First-principles data

With r2SCAN+rVV10 + harmonic transition-state theory on rescaled rev-vdW-DF2 geometries and vibrations, we obtain for inward diffusion of N at the Si-terminated hexagonal MoSi2(10-11) surface (the most weakly bound atom of an adsorbed layer of 9.8 N atoms/nm² (7 per cell), with the others left on the surface, from its most stable site up to 2.15 Å deep to that 2.15 to 4.3 Å deep) (remark: not checked against measurements; the layer reconstructs the surface, and other reconstructions may be lower; a whole plane shifted sideways, so it may depend on the slab's size) a log10 k (k in s⁻¹) at 200 °C of -16.9, a log10 k (k in s⁻¹) at 300 °C of -11.6 and a log10 k (k in s⁻¹) at 400 °C of -8.0.
Calculations on the reaction Si-Si + HBr → Si-Br + H-Si of one molecule with one Si-Si bond in a-Si:H supercell of composition H$_{12}$Si$_{108}$ (hydrogen atomic fraction 10%) (one bond picked for low E$_{TS}$, r = 2.33 Å, attacked Si coordination: 4 Si, leaving Si coordination: 4 Si at 89°/111°/134° to the bond) with transition-state theory on r2SCAN+rVV10 (remark: not checked against measurements; a learned potential made the glass; other bonds change too; may be several orders of magnitude too high; the attacked bond doesn't fully break; no tunnelling or back reaction) yield a log₁₀ of the elementary-step rate constant in s⁻¹ once the molecule has reached the bond, at 25 °C of 7.7.
Calculations on S diffusion toward the bulk at the Si-terminated NiSi$_2$(111) surface (S coverage 2.0 atoms/nm², from the most stable surface site to the most stable subsurface site up to 2.58 Å deep) with BEEF-vdW + harmonic transition-state theory on rescaled rev-vdW-DF2 geometries and vibrations (remark: not checked against measurements; the saddle leads to a state with a displaced host atom) yield a log10 k (k in s⁻¹) at 200 °C of -29.0, a log10 k (k in s⁻¹) at 300 °C of -21.7 and a log10 k (k in s⁻¹) at 400 °C of -16.7.
With transition-state theory on r2SCAN+rVV10, we obtain for the reaction Mg-O + NH3 → Mg-NH2 + H-O of one molecule with one Mg-O bond in amorphous-phase MgSiO$_3$ (a single bond of length 1.91 Å selected for low TS energy, target Mg bound to 5 O, departing O bound to 1 Si plus 2 Mg at 88° and 170° from the bond) (remark: not checked against measurements; a learned potential made the glass; other bonds change too; may be several orders of magnitude too high; the search is unsure in glasses with a metal; includes the molecule's move from another atom, where it may react more easily; the attacked bond doesn't fully break; no tunnelling or back reaction) a log₁₀ of the elementary-step rate constant in s⁻¹ once the molecule has reached the bond, at 25 °C of -6.3.
With transition-state theory on r2SCAN+rVV10, we obtain for the reaction Si-O + NH3 → Si-NH2 + H-O of one molecule with one Si-O bond in amorphous-phase Zn$_2$SiO$_4$ (single site chosen for a low-energy product: bond length 1.65 Å, Si under attack bound to 4 O, departing O bound to 1 Si and 2 Zn with angles of 119° and 123° to that bond) (remark: not checked against measurements; a learned potential made the glass; other bonds change too; may be several orders of magnitude too high; the search is unsure in glasses with a metal; includes the molecule's move from another atom, where it may react more easily; rough, as the saddle's unstable mode wasn't resolved; no tunnelling or back reaction) a log₁₀ of the elementary-step rate constant in s⁻¹ once the molecule has reached the bond, at 25 °C of 8.2.
With BEEF-vdW + harmonic transition-state theory on rescaled rev-vdW-DF2 geometries and vibrations, we obtain for O migration toward the interior of ruthenium at its stepped (10$\bar{1}$5) surface (weakest-bound atom of a 4.9 atoms/nm² O adlayer (5 per supercell), from its preferred adsorption site to its preferred subsurface site in the top 2.15 Å, others still adsorbed) (remark: not checked against measurements) a log10 k (k in s⁻¹) at 200 °C of -8.8, a log10 k (k in s⁻¹) at 300 °C of -5.0 and a log10 k (k in s⁻¹) at 400 °C of -2.3.
Calculations on inward diffusion of S at the Si-terminated C49-TiSi2(021) surface (axes a < c < b, 1.2 S atoms/nm², from its most stable site up to 2.37 Å deep to that 2.37 to 4.73 Å deep) with RPBE + harmonic transition-state theory on rescaled rev-vdW-DF2 geometries and vibrations (remark: not checked against measurements; the real surface would probably be partly covered by its own adatoms; a host atom moved far off its site; metastable, as a structure with a displaced host atom lies over 1 eV lower) yield a log10 k (k in s⁻¹) at 200 °C of -16.7, a log10 k (k in s⁻¹) at 300 °C of -11.6 and a log10 k (k in s⁻¹) at 400 °C of -8.0.
With RPBE + harmonic transition-state theory on rescaled rev-vdW-DF2 geometries and vibrations, we obtain for outward B diffusion at Mo(111) (1.9 B atoms/nm², from the most stable subsurface site within 2.15 Å of the surface to the most stable surface site) (remark: not checked against measurements; a host atom moved far off its site; a whole plane shifted sideways, so it may depend on the slab's size) a log10 k (k in s⁻¹) at 200 °C of -2.9, a log10 k (k in s⁻¹) at 300 °C of -0.2 and a log10 k (k in s⁻¹) at 400 °C of 1.7.
Calculations on inward diffusion of C on ferromagnetic Ni (111) (C coverage 2.1 atoms/nm², from the most stable surface site to the most stable subsurface site up to 2.15 Å deep) with rev-vdW-DF2 + harmonic transition-state theory (remark: this method missed its lab check) yield a log10 k (k in s⁻¹) at 200 °C of 5.0, a log10 k (k in s⁻¹) at 300 °C of 6.4 and a log10 k (k in s⁻¹) at 400 °C of 7.4.